Calculated properties

Formula  Symmetry  Case  Theory  Remark  Result
BP4S3Br3  P21/m  -  DD-r2SCANH with spin-orbit coupling  -  excess of the smallest direct bandgap over the fundamental bandgap at the DD-r2SCANH level 0.03 eV
W2CoB2  Immm  -  PBEsol+DMFT at 600 K with a fixed double counting, paramagnetic  -  Eg (DMFT, paramagnetic) 0.0 eV; ratio of the DMFT effective mass to the band mass 1.17; linear specific-heat coefficient γ (DMFT, per f.u.) 6.5 mJ/(mol K²); maximum DMFT instantaneous local moment √⟨m_z²⟩ 1.42 Bohr magnetons; DMFT long-time local moment along one axis in the paramagnetic state, maximum over sites 0.10 Bohr magnetons
V3Te2  I4/mmm  -  r2SCAN+DMFT at 600 K with a fixed double counting, paramagnetic  -  Eg (DMFT, paramagnetic) 0.0 eV; ratio of the DMFT effective mass to the band mass 1.30; linear specific-heat coefficient γ (DMFT, per f.u.) 11.9 mJ/(mol K²); maximum DMFT instantaneous local moment √⟨m_z²⟩ 1.92 Bohr magnetons; DMFT long-time local moment along one axis in the paramagnetic state, maximum over sites 0.23 Bohr magnetons
CaAl2As2 (10-14)  R-3m  -  r2SCAN+rVV10  -  surface energy per unit area 0.71 J/m2
Ti3P-type La3Ge  -  -  r2SCAN  -  density 6.28 g/cm³; energy above the convex hull of competing phases 11 meV/atom; atomisation energy per atom 4.49 eV per atom
Mn2Fe3Al  Cmmm  (131) surface  r2SCAN  -  surface energy per unit area 2.08 J/m2
Rb2GeS3  C2/m  -  r2SCAN+rVV10  -  density 3.14 g/cm³; energy above the convex hull of competing phases -28 meV/atom; atomisation energy per atom 3.62 eV per atom
ErHf2Sn  Cmcm  -  r2SCAN  -  modulus of rigidity 41 GPa; E-modulus 106 GPa
Cu3PO4  P-3m1  -  HSE06  -  calculated energy band gap 1.97 eV
FeAsS  P21/c  -  PBEsol+DMFT at 600 K with a fixed double counting  -  share of the density of states projected onto magnetic ions at the poorer gap edge in dynamical mean-field theory (0 if there is no gap or a wide band sets it) 0.00 %
ScTi2Al5  I4/mmm  -  r2SCAN  -  mean atomic volume 16.6 Å³ per atom
Mg7Hf(BO3)6  R-3  -  the RPA on formation and cohesion (on r2SCAN's orbitals)  -  RPA atomization energy per atom 5.89 eV per atom; random-phase-approximation (RPA) formation energy -2.96 eV per atom
Y4Co3Cu  Pmm2  -  r2SCAN  -  mean atomic volume 21.1 Å³ per atom
Li3MoO4 (001)  Pmmn  -  r2SCAN  -  workfunction 2.97 eV
CaAu6Bi2  P3m1  -  r2SCAN  -  density 14.14 g/cm³; atomisation energy per atom 3.29 eV per atom; density of states at the Fermi energy 0.29 per eV per atom
Th2SiN2  I4/mmm  -  r2SCAN  the magnetic order is undecided  net magnetization 0.00 μB per atom